| Crystal | Space group | System | Theory | Result |
|---|---|---|---|---|
| Na2MnCl4 | Pbam | uniaxially strained by +3% along [001] | WC | net magnetic moment 0.71 μB per atom |
| Hf2Mo3C5 | R-3m | - | PBEsol | density of states within about 0.2 eV of the Fermi level 0.428 states/eV per atom |
| Ba3ZrPb2O9 | P-3m1 | on the lattice of Ba3ZrSn2O9 | PBEsol | mean electron effective mass 0.26 electron masses |
| ordered Hf0.2Ti0.8N | I4/m | uniaxially strained by +1% along [001] | PBE | density of states within about 0.2 eV of the Fermi level 0.433 states/eV per atom; energy relative to the unstrained cell 1.492 meV/atom; uniaxial stress, positive in tension 5.046 GPa |
| NaInTe2 | I4/mcm | - | PBEsol | formation energy -0.56 eV per atom |
| Cd4SeTe3 | P-4m2 | - | PBEsol+D3(BJ) | computed smallest direct gap 0.513 eV |
| ordered Zr0.5Ti0.5N | P4/mmm | -1.5% strain along the [001] axis, no transverse cell relaxation | PBEsol | mean distance to the nearest neighbour 2.165 Å; shortest distance from Ti to its first shell of neighbours 2.165 Å; longest distance from Ti to its first shell of neighbours 2.203 Å |
| LiGaS2 | P2_1 | uniaxially strained by +3.6% along [100] | PBEsol | energy relative to the unstrained cell 3.924 meV/atom; uniaxial stress, positive in tension 1.844 GPa |